gaseous TiF3(NCMe), name: (acetonitrile)trifluorotitanium by ωB97M-V//ωB97X-D3(BJ) (remark: not checked against measurements; a ground state's spin is unsure; spin-contaminated) -> adiabatic electron affinity (AEA) 0.84 eV
Si–O bond cleavage in Si(OH)3-OSi(OH)F2 (a cluster model of SiO2) by HF together with H3O⁺ in aqueous solution, 1 M pre-complexed etchant, +3 explicit H2O, associative route by PBE0-D3(BJ)/SMD//B3LYP-D4 (remark: this method missed its lab check) -> maximum Gibbs energy rise from the reactants or any minimum to a later transition state at 25 °C 59.0 kJ/mol, common logarithm of the transition-state theory (TST) rate per bond per second with 1 molar pre-associated etchant at 25 °C 2.5
amorphous InGaZnO4 of low density (5.53 g/cm³), O atom (bonded to 1 Ga and 3 Zn; 2.75 Å from the defect) at an O vacancy holding two H (charge +2; as one H on metal and a hydroxyl; the missing O was bonded to 2 In and 1 Zn; nearest metals In at 2.1 Å, In at 2.1 Å, Zn at 2.6 Å, Zn at 3.6 Å and Zn at 3.6 Å) by LAK on r²SCAN geometries (remark: such values missed their lab check; a learned potential made the glass) -> ¹⁷O quadrupole coupling constant (C_Q) 2.54 MHz
Mo(N(CH3)2)4 adsorbed on Mo/Si-terminated tetragonal MoSi2(110) by detailed balance with unit sticking on optB88-vdW//rev-vdW-DF2 (remark: the same calculation in rev-vdW-DF2 missed its lab check on binding energies) -> log10(k_des/s⁻¹) at 200 °C -18.9, log10(k_des/s⁻¹) at 300 °C -11.4, log10(k_des/s⁻¹) at 400 °C -6.2
3C-silicon carbide, substitutional Al impurity at the Si site neighboring a substitutional B impurity at the Si site, 3C polytype, charge 0, Cs symmetry, local vibrational mode: the only one, mostly of atoms other than the defect's B, in a phonon gap by r²SCAN (remark: its lab check passed, but had no case like this) -> ¹¹B→¹⁰B isotope shift of the harmonic frequency for the defect's B atom 2.5 1/cm
gaseous ZrBr, name: zirconium monobromide by ωB97M-V//ωB97X-D3(BJ) (remark: a ground state's spin is unsure) -> E(cation, optimized) − E(cation, neutral geometry) -0.11 eV, ΔE_relax (anion, neutral geometry → anion geometry) -0.06 eV
clean W(110), ordered monolayer of the thiol C11H24S (R-SH → RS* + ½ H2, R = undecyl), molecular coverage 3.54 nm⁻², 1 per periodic cell by BEEF-vdW on rev-vdW-DF2 geometries (remark: this kind of calculation missed its lab check; such changes were mostly too negative) -> ΔWF upon coating -1.65 eV
2H-molybdenum diselenide, substitutional La impurity at the Mo site by HSE06 -> nearest-neighbour distance dNN of La (neighbour: Se), charge -3 2.79 Å, distance of the La atom from the lattice site, charge -3 0.01 Å
the reaction SiF2N(CH3)2* → SiFN(CH3)2* + F* on Si-terminated TaSi2(10-12) by RPBE//rev-vdW-DF2 (remark: not checked against measurements) -> surface reaction energy ΔE, each adsorbate in its own cell 0.57 eV
polar Pca2₁ phase of HfO2 with 18.8 cat.% Cr and compensating vacancies on 4.69% of O sites, cell and ions relaxed to zero stress, single Hf26Cr6O61 SQS cell, single-domain state, 1 along the long axis, 3 along P measured from the fluorite phase by r²SCAN (remark: not checked against measurements) -> C11 271 GPa, C22 363 GPa, C33 346 GPa, C23 113 GPa, C13 77 GPa, C12 118 GPa
TiN (titanium nitride) [Fm-3m, #225], freestanding 1.1 nm thick membrane with (111) surface orientation, made, thickness 9 atomic layers, two Ti-terminated surfaces, T = 300 K, I ∥ [10-1] by RPBE on rescaled r²SCAN geometries (remark: not checked against measurements) -> ballistic conductance per width G/W at -0.2 eV relative to the Fermi level 7.19 G₀/nm, ballistic conductance per width G/W at -0.1 eV relative to the Fermi level 8.14 G₀/nm, ballistic conductance per width G/W at +0.1 eV relative to the Fermi level 9.64 G₀/nm, ballistic conductance per width G/W at +0.2 eV relative to the Fermi level 10.1 G₀/nm
non-crystalline In–Ga–Zn oxide with [In]:[Ga]:[Zn] = 5:1:6, Zn atom (bonded to 4 O; 2.84 Å from the defect) at interstitial H (charge -1; as a hydroxyl; nearest metals In at 2.6 Å, In at 2.7 Å, In at 2.7 Å, Zn at 2.8 Å and Ga at 2.9 Å) by HSE06 on r²SCAN geometries (remark: such values missed their lab check; a learned potential made the glass; metals trap two of the electrons, and in HSE06 such forms are almost never as stable as charge +1; includes a lasting rearrangement of the glass; the sign means little, as η is near 1) -> ⁶⁷Zn NMR quadrupolar coupling parameter C_Q -18.1 MHz
clean Cu(111), reaction Hf(MeCp)2Me(OMe) → Hf(MeCp)2(OMe)* + Me* (Hf(MeCp)2Me(OMe) = methoxo(methyl)bis(methylcyclopentadienyl)hafnium) at a full inhibitor layer of butylphosphonic acid (bound by BuPO3H2 → PC4H10O3* + ½ H2; 5.4 per nm²), in-plane cell area 1.48 nm², pressure of the gas 10 Pa by transition-state theory on r²SCAN+rVV10 (remark: not checked against measurements; a surface atom is drawn up, over an unknown barrier; from a constrained structure, not a true saddle; the inhibitors move aside, over an unknown barrier; the top may be a constrained point on the way into the layer; with estimated vibrations) -> activation energy of the reaction from the adsorbed state, from the local Arrhenius slope at 250 °C 3.31 eV, log₁₀ of the Arrhenius prefactor for the surface reaction starting from the adsorbed state, in s⁻¹, at 250 °C 12.7, log10 of the forward rate constant from the adsorbed state (s⁻¹) at 250 °C -19.2, log10(r_fwd / s⁻¹) per site at 250 °C, reverse reaction neglected -29.5
Sn2Ta [Fddd, #70], crystal structure from r²SCAN, cell edges a, b, c in order of increasing length by PBEsol -> Sharvin conductance per unit area through the (111) plane 0.421 ×10¹⁵ S/m²
β-Si3N4(0001) with 6.0 NH2 and 6.0 NH per nm², band of the rock of NH2 bonded to Si (5 modes per cell) at the reacting site before the step N-H* + Hf(NEtMe)4 → N-Hf(NEtMe)3* + HNEtMe, 1.5 nm² cell by rev-vdW-DF2 (remark: such values missed their lab check in r2SCAN+rVV10) -> intensity-weighted band center in the harmonic approximation 855 1/cm
adsorbate-free rutile-type TiO2(110), ligand transfer O* + SOCl2 → O-SOCl* + Cl*, which hands Cl to a top Ti atom (originally bonded to 5 O), 1.15 nm^2 surface supercell by r²SCAN+rVV10 (remark: not checked against measurements; sensitive to the slab's thickness) -> E(TS) − E(adsorbed state) 0.24 eV, TS energy relative to separated reactants -0.80 eV, transition-state energy relative to the final state, ETS − EFS 1.31 eV, max_(i<j) (Ej − Ei) along the reaction path 0.24 eV